Computed values

At the r²SCAN level, arsenic incorporated on the phosphorus sublattice (As_{P}) (6-fold site) in MgFe6P4 [P-6m2] (1/12 substitution) shows a DOS near E_F (about ±0.4 eV) of 0.874 states/eV per atom.
According to HSE, a neutral antimony vacancy (V_{Sb}) in Ti5Ge2Sb [I4/mcm] (32 atoms per supercell) has a DOS near E_F (about ±0.4 eV) of 0.761 states/eV per atom.